Simulation summary

Sb in the Ge dangling-bond site backed by two Ge and one O, near the interface between Al2O3 and Ge(001), 0.8 Å into the Ge from interface 1, the upper (001) face of Ge against Al2O3; TASK (remark: one site in one model; the same calculation in HSE06 missed its lab check); transition level above valence band of Ge (0/-1) 0.31 eV; transition level above valence band of Ge (-1/-2) 0.63 eV